Formula & Space group & Theory & Formation energy per atom [eV/atom] \\
\hline
BaAl2S4 & I422 & GGA-PBEsol & -1.51 \\